According to r2SCAN+rVV10, MgSb2Se4 (C2/m, no. 12) has an enthalpy of formation of -0.6 eV per atom.
At the r2SCAN with spin–orbit coupling level, electrons as charge carriers in Hg2Se4Sn (I-4, no. 82) (remark: The undoped crystal's own electrons and holes change the coefficient by 10 μV/K or more up to 10¹⁸ per cm³ at 900 K, and the second set's often at heavier doping and lower temperature too. Those values hang on the gap, and on giving electrons and holes the same relaxation time. r2SCAN usually makes a gap too narrow. HSE06 gives these bands a gap of 0.91 eV) shows a Seebeck coefficient at 900 K and a carrier concentration of 1e+18 cm⁻³ of -252 μV/K and a Seebeck coefficient at 900 K and a carrier concentration of 1e+19 cm⁻³ of -164 μV/K.